At the DFT (r2SCAN) level, PdNi$_{2}$B (Cmcm, #63) shows a Debye temperature from elastic constants of 396.9 K.